First-principles data

With BEEF-vdW on rev-vdW-DF2 geometries, we obtain for an ordered monolayer of the carboxylic acid C19H38O2 (R-COOH → RCOO* + H*, R = octadecyl, H* on a surface anion) on unmodified RuO$_{2}$ (110) surface (surface density 5.1 molecules per nm², 2 in each cell) (remark: not checked against measurements; r2SCAN+rVV10's magnetism here may be an artefact) a work function of the bare surface of 5.78 eV.
Calculations on an ordered monolayer of the carboxylic acid C13H26O2 (R-COOH → RCOO* + ½ H2, R = dodecyl) on bare CoSi2(111), ending in a Si-Co-Si trilayer (surface density 4.1 molecules per nm², 2 in each cell) with optB88-vdW on rev-vdW-DF2 geometries (remark: not checked against measurements; noisy by about 0.05 eV) yield a work function of the bare surface of 5.32 eV.
With optB88-vdW on rev-vdW-DF2 geometries, we obtain for an ordered monolayer of the alcohol C8H18O (R-OH → RO* + ½ H2, R = octyl) on clean Ir(111) (surface density 4.49 molecules per nm², 2 in each cell) (remark: not checked against measurements; noisy by about 0.05 eV) a work function of the bare surface of 5.77 eV.
Calculations on an ordered monolayer of the phosphonic acid C6H7O3P (R-PO(OH)2 → RPO3H* + ½ H2, R = phenyl) on unmodified TiC (100) surface (surface density 3.06 molecules per nm², 2 in each cell) with optB88-vdW on rev-vdW-DF2 geometries (remark: not checked against measurements; noisy by about 0.05 eV) yield a work function of the bare surface of 4.70 eV.
Calculations on an ordered monolayer of the amine C12H27N (R-NH2 → RNH2*, R = dodecyl) on bare Ag(111) (5.56 molecules per nm², 2 per cell) with r²SCAN+rVV10 on rev-vdW-DF2 geometries (remark: not checked against measurements) yield a work function of the bare surface of 4.53 eV.
With optB88-vdW on rev-vdW-DF2 geometries, we obtain for an ordered monolayer of the alkyne C12H5F17 (R-C≡CH → RCC* + ½ H2, R = 1H,1H,2H,2H-perfluorodecyl) on clean Pt(111) (surface density 2.5 molecules per nm², 1 in each cell) (remark: not checked against measurements; noisy by about 0.05 eV) a work function of the bare surface of 6.00 eV.
Calculations on an ordered monolayer of the amine C10H6F17N (R-NH2 → RNH2*, R = 1H,1H,2H,2H-perfluorodecyl) on clean Au(111) (surface density 2.29 molecules per nm², 1 in each cell) with optB88-vdW on rev-vdW-DF2 geometries (remark: not checked against measurements; noisy by about 0.05 eV; without the herringbone reconstruction) yield a work function of the bare surface of 5.47 eV.
Calculations on an ordered monolayer of the carboxylic acid C7H5F9O2 (R-COOH → RCOO* + ½ H2, R = 1H,1H,2H,2H-perfluorohexyl) on clean Ni(111) (surface density 2.75 molecules per nm², 1 in each cell) with optB88-vdW on rev-vdW-DF2 geometries (remark: not checked against measurements; noisy by about 0.05 eV) yield a work function of the bare surface of 5.38 eV.